DFT results

| Crystal | Case | Theory | Remark | Result |
|---|---|---|---|---|
| In-Ga-Zn oxide (amorphous, 2:1:3 metal atomic ratio) | Zn atom (bonded to 5 O; to 4 O without the defect; 2.61 Å from the defect) at interstitial H (charge +1; as a hydroxyl; nearest metals Ga at 2.2 Å, Zn at 2.4 Å, Zn at 2.6 Å, Ga at 2.9 Å and In at 2.9 Å) | DFT-r2SCAN | not checked against measurements; a learned potential made the glass; without the cell's charged background, about 0.2 eV higher per unit of positive charge; with the core hole its sign may differ | initial-state zinc 1s core-electron binding energy minus its mean value in the film without defects -0.56 eV; initial-state chemical shift of the Zn 1s XPS binding energy from the same atom's defect-free value 0.09 eV |
| amorphous In-Zn oxide (In:Zn = 2:1) | Zn atom (bonded to 4 O; 3.92 Å from the defect) at an O vacancy holding one H (charge -1; as H on metal; the missing O was bonded to 2 In and 1 Zn; nearest metals In at 1.4 Å, In at 2.0 Å, Zn at 3.1 Å, Zn at 3.2 Å and In at 3.7 Å) | DFT-r2SCAN | not checked against measurements; a learned potential made the glass; metals trap two of the electrons, and in HSE06 such forms are almost never as stable as charge +1; includes a lasting rearrangement of the glass; without the cell's charged background, about 0.2 eV higher per unit of positive charge; with the core hole its sign may differ | initial-state zinc 1s core-electron binding energy minus its mean value in the film without defects -0.08 eV; initial-state chemical shift of the Zn 1s XPS binding energy from the same atom's defect-free value -0.06 eV |
| a-InZnO (In:Zn = 1:2) | Zn atom (bonded to 4 O; 2.53 Å from the defect) at interstitial H (charge -1; as a hydroxyl; nearest metals In at 2.4 Å, Zn at 2.5 Å, Zn at 2.5 Å, In at 2.6 Å and Zn at 3.4 Å) | DFT-r2SCAN | not checked against measurements; a learned potential made the glass; it may ionize in a larger cell; metals trap two of the electrons, and in HSE06 such forms are almost never as stable as charge +1; without the cell's charged background, about 0.2 eV higher per unit of positive charge; with the core hole its sign may differ | initial-state zinc 1s core-electron binding energy minus its mean value in the film without defects 0.57 eV; initial-state chemical shift of the Zn 1s XPS binding energy from the same atom's defect-free value 0.20 eV |
| a-InGaZnO4 (cooling rate 270 K/ps) | Zn atom (bonded to 4 O; 3.88 Å from the defect) at an O vacancy with one H 3.0 Å away (charge -1; as H on metal; the missing O was bonded to 1 In, 1 Ga and 1 Zn; the metals nearest to the vacant site are Zn at 1.6 Å, In at 2.0 Å, Ga at 2.5 Å, Zn at 3.1 Å and Zn at 3.5 Å) | DFT-r2SCAN | not checked against measurements; a learned potential made the glass; it may ionize in a larger cell; metals trap two of the electrons, and in HSE06 such forms are almost never as stable as charge +1; includes a lasting rearrangement of the glass; without the cell's charged background, about 0.2 eV higher per unit of positive charge; with the core hole its sign may differ | initial-state zinc 1s core-electron binding energy minus its mean value in the film without defects 0.29 eV; initial-state chemical shift of the Zn 1s XPS binding energy from the same atom's defect-free value 0.04 eV |
| In-Ga-Zn oxide (amorphous, 1:3:6 metal atomic ratio) | Zn atom (bonded to 4 O; 3.90 Å from the defect) at an O vacancy (charge +2; the missing O was bonded to 1 Ga and 2 Zn; nearest metals Zn at 1.8 Å, Ga at 2.4 Å, Zn at 2.5 Å, Zn at 2.7 Å and Ga at 2.8 Å) | DFT-r2SCAN | not checked against measurements; a learned potential made the glass; includes a lasting rearrangement of the glass; without the cell's charged background, about 0.2 eV higher per unit of positive charge; with the core hole its sign may differ | initial-state zinc 1s core-electron binding energy minus its mean value in the film without defects -0.16 eV; initial-state chemical shift of the Zn 1s XPS binding energy from the same atom's defect-free value -0.13 eV |
| In-Ga-Zn oxide (amorphous, 2:1:2 metal atomic ratio) | Zn atom (neighbours O at 1.93, 1.96 and 2.05 Å; H at 1.64 Å; nearest metal In at 2.91 Å; 1.64 Å from the defect) at an O vacancy holding two H (charge 0; as two H on metals; the missing O was bonded to 3 In and 1 Zn; nearest metals In at 2.0 Å, Zn at 2.1 Å, In at 2.2 Å, In at 2.3 Å and Zn at 3.6 Å) | DFT-r2SCAN | not checked against measurements; a learned potential made the glass; with the core hole its sign may differ | initial-state zinc 1s core-electron binding energy minus its mean value in the film without defects 0.66 eV; initial-state chemical shift of the Zn 1s XPS binding energy from the same atom's defect-free value 0.49 eV |
| amorphous Ga-Zn oxide (Ga:Zn = 1:2) | Zn atom (bonded to 4 O; to 5 O without the defect; 3.94 Å from the defect) at interstitial H (charge +1; as a hydroxyl; nearest metals Ga at 2.4 Å, Zn at 2.5 Å, Zn at 2.5 Å, Zn at 2.7 Å and Zn at 2.7 Å) | DFT-r2SCAN | not checked against measurements; a learned potential made the glass; includes a lasting rearrangement of the glass; without the cell's charged background, about 0.2 eV higher per unit of positive charge; with the core hole its sign may differ | initial-state zinc 1s core-electron binding energy minus its mean value in the film without defects 0.03 eV; initial-state chemical shift of the Zn 1s XPS binding energy from the same atom's defect-free value -0.06 eV |
| a-InZnO (In:Zn = 1:5) | Zn atom (bonded to 4 O; 2.52 Å from the defect) at interstitial H (charge -1; as H on metal; nearest metals Zn at 1.6 Å, Zn at 1.7 Å, Zn at 2.4 Å, Zn at 2.5 Å and In at 3.1 Å) | DFT-r2SCAN | not checked against measurements; a learned potential made the glass; usually not the lowest form at this charge; without the cell's charged background, about 0.2 eV higher per unit of positive charge; with the core hole its sign may differ | initial-state zinc 1s core-electron binding energy minus its mean value in the film without defects -0.04 eV; initial-state chemical shift of the Zn 1s XPS binding energy from the same atom's defect-free value -0.13 eV |
| In-Ga-Zn oxide (amorphous, 2:3:1 metal atomic ratio) | Zn atom (bonded to 4 O; 3.02 Å from the defect) at an O vacancy holding two H (charge 0; as two H on metals; the missing O was bonded to 2 In and 1 Ga; nearest metals Ga at 1.8 Å, In at 2.1 Å, In at 2.5 Å, Ga at 3.0 Å and Zn at 3.0 Å) | DFT-r2SCAN | not checked against measurements; a learned potential made the glass; with the core hole its sign may differ | initial-state zinc 1s core-electron binding energy minus its mean value in the film without defects 0.24 eV; initial-state chemical shift of the Zn 1s XPS binding energy from the same atom's defect-free value 0.10 eV |
| a-InZnO (In:Zn = 1:3) | Zn atom (bonded to 4 O; 3.12 Å from the defect) at two interstitial H from a split H2 (charge 0; as one H on metal and a hydroxyl; the metals nearest to either H are Zn at 1.6 Å, Zn at 2.3 Å, Zn at 2.4 Å, Zn at 2.4 Å and Zn at 2.6 Å) | DFT-r2SCAN | not checked against measurements; a learned potential made the glass; with the core hole its sign may differ | initial-state zinc 1s core-electron binding energy minus its mean value in the film without defects -0.24 eV; initial-state chemical shift of the Zn 1s XPS binding energy from the same atom's defect-free value -0.20 eV |
| amorphous Ga-Zn oxide (Ga:Zn = 1:5) | Zn atom (bonded to 4 O; 2.66 Å from the defect) at interstitial H (charge -1; as H on metal; nearest metals Zn at 1.6 Å, Zn at 1.7 Å, Zn at 2.7 Å, Zn at 2.9 Å and Zn at 3.0 Å) | DFT-r2SCAN | not checked against measurements; a learned potential made the glass; usually not the lowest form at this charge; includes a lasting rearrangement of the glass; without the cell's charged background, about 0.2 eV higher per unit of positive charge; with the core hole its sign may differ | initial-state zinc 1s core-electron binding energy minus its mean value in the film without defects -0.19 eV; initial-state chemical shift of the Zn 1s XPS binding energy from the same atom's defect-free value -0.04 eV |
| a-GaZnO (Ga:Zn = 2:1) | Zn atom (bonded to 4 O; 3.19 Å from the defect) at interstitial H (charge -1; as a hydroxyl; nearest metals Ga at 2.5 Å, Ga at 2.5 Å, Ga at 2.6 Å, Ga at 3.0 Å and Ga at 3.1 Å) | DFT-r2SCAN | not checked against measurements; a learned potential made the glass; metals trap two of the electrons; includes a lasting rearrangement of the glass; without the cell's charged background, about 0.2 eV higher per unit of positive charge; with the core hole its sign may differ | initial-state zinc 1s core-electron binding energy minus its mean value in the film without defects -0.26 eV; initial-state chemical shift of the Zn 1s XPS binding energy from the same atom's defect-free value -0.02 eV |
| a-InZnO (In:Zn = 1:1) | Zn atom (bonded to 4 O; 3.29 Å from the defect) at interstitial H (charge +1; as a hydroxyl; nearest metals Zn at 2.5 Å, Zn at 2.5 Å, Zn at 2.5 Å, In at 2.7 Å and In at 2.8 Å) | DFT-r2SCAN | not checked against measurements; a learned potential made the glass; includes a lasting rearrangement of the glass; without the cell's charged background, about 0.2 eV higher per unit of positive charge; with the core hole its sign may differ | initial-state zinc 1s core-electron binding energy minus its mean value in the film without defects 0.22 eV; initial-state chemical shift of the Zn 1s XPS binding energy from the same atom's defect-free value 0.12 eV |
| amorphous In-Ga-Zn oxide (In:Ga:Zn = 5:1:6) | Zn atom (neighbours O at 1.94, 1.98 and 2.03 Å; H at 1.64 Å; nearest metal Zn at 2.87 Å; 1.64 Å from the defect) at an O vacancy holding one H (charge +1; as H on metal; the missing O was bonded to 1 In and 2 Zn; nearest metals Zn at 1.9 Å, Zn at 2.0 Å, In at 2.3 Å, Zn at 2.8 Å and Zn at 3.1 Å) | DFT-r2SCAN | not checked against measurements; a learned potential made the glass; includes a lasting rearrangement of the glass; without the cell's charged background, about 0.2 eV higher per unit of positive charge; with the core hole its sign may differ | initial-state zinc 1s core-electron binding energy minus its mean value in the film without defects 0.46 eV; initial-state chemical shift of the Zn 1s XPS binding energy from the same atom's defect-free value 0.69 eV |
| amorphous Ga-Zn oxide (Ga:Zn = 5:1) | Zn atom (neighbours O at 1.98, 1.99, 1.99 and 2.03 Å; nearest metal Ga at 3.06 Å), defect-free, quenched sample 3 | DFT-r2SCAN | not checked against measurements; a learned potential made the glass | initial-state zinc 1s core-electron binding energy minus its mean value in the film without defects -0.01 eV |
| In-Ga-Zn oxide (amorphous, 1:1:2 metal atomic ratio) | Zn atom (bonded to 4 O; to 3 O without the defect; 3.61 Å from the defect) at an O vacancy with one H 3.7 Å away (charge -1; as H on metal; the missing O was bonded to 2 Ga and 1 Zn; the metals nearest to the vacant site are Zn at 1.4 Å, In at 1.9 Å, Zn at 2.3 Å, Ga at 3.0 Å and Zn at 3.3 Å) | DFT-r2SCAN | not checked against measurements; a learned potential made the glass; metals trap two of the electrons, and in HSE06 such forms are almost never as stable as charge +1; without the cell's charged background, about 0.2 eV higher per unit of positive charge; with the core hole its sign may differ | initial-state zinc 1s core-electron binding energy minus its mean value in the film without defects -0.04 eV; initial-state chemical shift of the Zn 1s XPS binding energy from the same atom's defect-free value -0.60 eV |
| amorphous In-Ga-Zn oxide (In:Ga:Zn = 2:1:1) | Zn atom (bonded to 4 O; 3.36 Å from the defect) at an O vacancy holding one H (charge -1; as H on metal; the missing O was bonded to 1 Ga and 2 Zn; nearest metals Zn at 1.6 Å, Ga at 1.6 Å, Zn at 2.6 Å, Zn at 2.7 Å and Zn at 3.4 Å) | DFT-r2SCAN | not checked against measurements; a learned potential made the glass; it may ionize in a larger cell; metals trap two of the electrons, and in HSE06 such forms are almost never as stable as charge +1; without the cell's charged background, about 0.2 eV higher per unit of positive charge; with the core hole its sign may differ | initial-state zinc 1s core-electron binding energy minus its mean value in the film without defects -0.41 eV; initial-state chemical shift of the Zn 1s XPS binding energy from the same atom's defect-free value -0.05 eV |